Computed values

compound; symmetry; case; functional; remark; result
MgZnO₂; P4/mmm; [110] axis strained uniaxially by -1%; rigid-ion Morse (force field); -; "elastic strain energy 0.745 meV per atom; σ (uniaxial, tension positive) -2.622 GPa"
B4N3P; Cm; -1.5% biaxial strain in the (001) plane, other dimensions held; DFT (r2SCAN); -; "elastic strain energy 8.533 meV per atom; avg. in-plane stress (+ = tension) -12.29 GPa"
Cs2GeP2; Ibam; -1.2% biaxial strain in the (100) plane; DFT (LDA); -; "elastic strain energy 1.844 meV per atom; avg. in-plane stress (+ = tension) -0.757 GPa"
bismuthinite (Bi₂S₃); -; [001] axis strained uniaxially by -0.8%; DFT (LDA); -; "elastic strain energy 0.296 meV per atom; σ (uniaxial, tension positive) -0.507 GPa"
ScZrRuPt; F-43m; +2% biaxial strain in the (001) plane, other dimensions held; PET-OMat-S (machine-learned potential); -; "elastic strain energy 13.13 meV per atom; avg. in-plane stress (+ = tension) 5.705 GPa"
Al2AsSb; R3m; +0.5% uniaxial strain along [11-20]; PET-MAD-S 1.6 (machine-learned potential); -; "elastic strain energy 0.175 meV per atom; σ (uniaxial, tension positive) 0.425 GPa"
L10 AuCu; -; [001] axis strained uniaxially by -1.6%; hybrid DFT (HSE06); doubtful: the k-mesh, or the interpolation on it, may be too coarse; "elastic strain energy 1.538 meV per atom; σ (uniaxial, tension positive) -1.239 GPa"
antiperovskite Sr3NSb; Pm-3m; -3% biaxial strain in the (001) plane; SevenNet-l3i5 (machine-learned potential); -; "elastic strain energy 16.73 meV per atom; avg. in-plane stress (+ = tension) -3.307 GPa"